DFT results

When bis(ethylcyclopentadienyl)ruthenium adsorbed on a full inhibitor layer of 1,2,4-triazole (bound by triazole + OH* → C2H2N3* + H2O; 3.4 per nm²) on a-SiO₂ with an OH site density of 4.1 sites/nm² (1.45 nm² supercell, gas pressure 10 Pa) is calculated with transition-state theory on ωB97M-V//r2SCAN+rVV10 (remark: not checked against measurements; one patch of a glass that a learned potential made; the slab has a lower form; with estimated vibrations), the log10 of the equilibrium fractional coverage by the intact molecule at 250 °C, ignoring reactions is -6.6.

We ran transition-state theory on optB88-vdW//r2SCAN+rVV10 on pentakis(dimethylamido)tantalum adsorbed on a full inhibitor layer of bis(dimethylamino)dimethylsilane (bound by SiMe2(NMe2)2 → SiC6H17N2* + ½ H2; 1.9 per nm²) on bare ruthenium(0001) (1.57 nm² supercell, gas pressure 10 Pa) (remark: not checked against measurements; with estimated vibrations) and found that its log10 of the equilibrium fractional coverage by the intact molecule at 250 °C, ignoring reactions is -7.8.

When H2 adsorbed on a full inhibitor layer of acetylacetone (enol) (bound by Hacac + OH* → C5H7O2* + H2O; 3.6 per nm²) on a-Al₂O₃ with an OH site density of 7.2 sites/nm² (1.11 nm² supercell, gas pressure 10 Pa) is calculated with transition-state theory on r2SCAN+rVV10 (remark: this method missed its lab check on layers' densities and losses; one patch of a glass that a learned potential made; the slab has a lower form), the log10 of the equilibrium fractional coverage by the intact molecule at 250 °C, ignoring reactions is -8.0.

When tricarbonyl(trimethylenemethane)ruthenium adsorbed on a full inhibitor layer of ethanol (bound by EtOH + OH* → C2H5O* + H2O; 5.6 per nm²) on Cu₂O(100) slab with 5.6 bridge-bonded OH per nm² (native Cu oxide model) (1.43 nm² supercell, gas pressure 10 Pa) is calculated with transition-state theory on r2SCAN+rVV10 (remark: not checked against measurements; with estimated vibrations), the log10 of the equilibrium fractional coverage by the intact molecule at 250 °C, ignoring reactions is -10.7.

We ran transition-state theory on r2SCAN+rVV10 on C6H6 adsorbed on bare molybdenum(110) (1.12 nm² supercell, gas pressure 10 Pa) and found that its log10 of the equilibrium fractional coverage by the intact molecule at 250 °C, ignoring reactions is 0.0.

When (diisopropylamino)silane adsorbed on a full inhibitor layer of butanethiol (bound by BuSH → C4H9* + S* + ½ H2; 2.7 per nm²), less one molecule per cell, on bare tungsten(110) (1.48 nm² supercell, gas pressure 10 Pa) is calculated with transition-state theory on optB88-vdW//r2SCAN+rVV10 (remark: not checked against measurements; with estimated vibrations), the log10 of the equilibrium fractional coverage by the intact molecule at 250 °C, ignoring reactions is 0.0.

We ran transition-state theory on HSE06-D3(BJ)//r2SCAN+rVV10 on FC6H4NH2 adsorbed on amorphous HfO2 with 6.7 OH per nm² (1.19 nm² cell, gas at 10 Pa) (remark: not checked against measurements; one patch of a glass that a learned potential made) and found that its log10 of the equilibrium fractional coverage by the intact molecule at 250 °C, ignoring reactions is -0.6.

When MoOCl4 adsorbed on a full inhibitor layer of pyridine (bound by pyridine → C5H4N* + ½ H2; 4.5 per nm²), less one molecule per cell, on bare TiN(100) (1.78 nm² cell, gas at 10 Pa) is calculated with transition-state theory on r2SCAN+rVV10 (remark: not checked against measurements; with estimated vibrations), the log10 of the equilibrium fractional coverage by the intact molecule at 400 °C, ignoring reactions is 0.0.

When bis(tert-butylimido)bis(dimethylamido)molybdenum adsorbed on amorphous Si₃N₄ film surface with NH₂ and NH site densities of 4.3 and 4.3 nm⁻², respectively (2.33 nm² supercell, gas pressure 10 Pa) is calculated with transition-state theory on r2SCAN+rVV10 (remark: not checked against measurements; one patch of a glass that a learned potential made; the slab has a lower form), the log10 of the equilibrium fractional coverage by the intact molecule at 250 °C, ignoring reactions is -5.2.

We ran transition-state theory on HSE06-D3(BJ)//r2SCAN+rVV10 on tetrakis(dimethylamido)hafnium adsorbed on a full inhibitor layer of trimethoxy(propyl)silane (bound by Si(nPr)(OMe)3 + H* → SiC5H13O2* + CH4O; 2.0 per nm²), less one molecule per cell, on amorphous WO₃ with an OH density of 4.1 nm⁻², as a model of native W oxide (1.46 nm² supercell, gas pressure 10 Pa) (remark: not checked against measurements; one patch of a glass that a learned potential made; with estimated vibrations) and found that its log10 of the equilibrium fractional coverage by the intact molecule at 250 °C, ignoring reactions is -5.2.

When tricarbonyl(trimethylenemethane)ruthenium adsorbed on a full inhibitor layer of trimethoxy(propyl)silane (bound by Si(nPr)(OMe)3 + H* → SiC5H13O2* + CH4O; 2.3 per nm²) on hydroxylated m-ZrO₂(1̄11) with 4.5 bridging OH/nm² (1.33 nm² supercell, gas pressure 10 Pa) is calculated with transition-state theory on r2SCAN+rVV10 (remark: not checked against measurements; with estimated vibrations), the log10 of the equilibrium fractional coverage by the intact molecule at 250 °C, ignoring reactions is -9.5.

We ran transition-state theory on r2SCAN+rVV10 on methylsilane adsorbed on bare Si0.5Ge0.5(100), with buckled dimers (p(2×2)) (1.22 nm² cell, gas at 10 Pa) (remark: not checked against measurements; one random arrangement of the alloy) and found that its log10 of the equilibrium fractional coverage by the intact molecule at 250 °C, ignoring reactions is -6.1.

We ran transition-state theory on rev-vdW-DF2//r2SCAN+rVV10 on (cyclopentadienyl)tris(dimethylamido)hafnium adsorbed on a full inhibitor layer of butylamine (bound by BuNH2 → C4H10N* + ½ H2; 6.1 per nm²), less one molecule per cell, on bare copper(111) (1.48 nm² supercell, gas pressure 10 Pa) (remark: not checked against measurements; with estimated vibrations) and found that its log10 of the equilibrium fractional coverage by the intact molecule at 250 °C, ignoring reactions is -11.4.

When MoCl5 adsorbed on a full inhibitor layer of aniline (bound by aniline + OH* → C6H6N* + H2O; 2.7 per nm²), less one molecule per cell, on a-TiO₂ with an OH site density of 4.1 sites/nm² (1.46 nm² supercell, gas pressure 10 Pa) is calculated with transition-state theory on optB88-vdW//r2SCAN+rVV10 (remark: not checked against measurements; one patch of a glass that a learned potential made; with estimated vibrations), the log10 of the equilibrium fractional coverage by the intact molecule at 400 °C, ignoring reactions is -1.5.

When MoO2Cl2 adsorbed on a full inhibitor layer of ethanol (bound by EtOH → C2H5O* + H*; 5.1 per nm²) on bare C54 TiSi₂(001) surface (1.57 nm² supercell, gas pressure 10 Pa) is calculated with transition-state theory on optB88-vdW//r2SCAN+rVV10 (remark: not checked against measurements; it binds more strongly between the inhibitors; rates may be too high at low temperature; the slab has a lower form; with estimated vibrations), the log10 of the equilibrium fractional coverage by the intact molecule at 400 °C, ignoring reactions is -8.3.

When MoCl5 adsorbed on a full inhibitor layer of aniline (bound by aniline → C6H6N* + ½ H2; 4.3 per nm²), less one molecule per cell, on NiAl (110), bare (0.92 nm² supercell, gas pressure 10 Pa) is calculated with transition-state theory on rev-vdW-DF2//r2SCAN+rVV10 (remark: not checked against measurements; the inhibitors move aside, over an unknown barrier; with estimated vibrations), the log10 of the equilibrium fractional coverage by the intact molecule at 400 °C, ignoring reactions is -0.1.